Within LDA, Ir3CoC in P4/mmm, tetragonal is found to have an electronic DOS in a window of about ±0.4 eV centered on the Fermi energy of 1.130 states/eV per atom, a spin polarization ratio near the Fermi energy of -16.49 % and a largest single-site spin moment (m_max) of 1.182 Bohr magnetons.